(100)-oriented orthorhombic MgZn4S5 surface in Imm2, no. 44, film thickness 5.7 Å
functional: PBEsol
EA: 3.51 eV

(100)-oriented ferroelectric orthorhombic zirconium dioxide surface, film thickness 5.3 Å
functional: PBE
remark: doubtful: the cells may differ in a second way, such as a distortion that only some of them made, so their differences needn't come from the stated change
EA: 3.50 eV
lab value: ZrO2 (phase not stated): electron affinity 2.4 eV

(110)-oriented cubic Cs2YAgF6 surface in Fm-3m, no. 225, film thickness 10.0 Å
functional: rev-vdW-DF2
EA: 3.55 eV

Ge2N2O, thin film exposing the (110) face, about 9 Å thick, with antimony in place of the outermost nitrogen
functional: PBE+D3(BJ)
EA: 4.38 eV

In3Sb3SeS2Te6, nanosheet
functional: PBEsol
remark: doubtful
EA: 5.14 eV

(11-20)-oriented rhombohedral MgSnSSe surface in R3m, no. 160, film thickness 5.9 Å
functional: HSEsol
EA: 3.04 eV

monoclinic Sn2GeSSe5 in Cm, no. 8, nanosheet, 2-layer slab
functional: LDA
remark: doubtful
EA: 5.83 eV

(010)-oriented orthorhombic barium iodide surface in Pnma, no. 62, film thickness 10.9 Å
functional: r²SCAN
EA: 2.39 eV

(11-20)-oriented rhombohedral MgAl2N2 surface in R-3m, no. 166, film thickness 4.5 Å
functional: HSE06
EA: 3.21 eV

(11-20)-oriented rhombohedral Hg2STe surface in R3m, no. 160, film thickness 8.8 Å
functional: r²SCAN
EA: 4.40 eV

cadmium(II) chloride (CdCl2), nanosheet, biaxial strain ε∥ = +0.8%
functional: PBE+D4
EA: 3.95 eV

hexagonal MoSeTe in P6_3mc, no. 186, nanosheet, 2-layer slab
functional: HSEsol
remark: doubtful
EA: 4.77 eV

(010)-oriented orthorhombic Ga3P2As surface in Imm2, no. 44, film thickness 11.7 Å
functional: HSE06@PBE
EA: 3.99 eV

(11-20)-oriented trigonal Si2GeSn surface in P3m1, no. 156, 8.1 Å film with H-terminated surfaces
functional: PBEsol
EA: 3.36 eV

(101)-oriented tetragonal Ba3In2O6 surface in I4/mmm, no. 139, film thickness 8.2 Å
functional: PBE
EA: 3.05 eV

alpha-quartz GeO2 in P3221, (0001) surface, 5.8 Å film
functional: HSE06@PBE
EA: 5.83 eV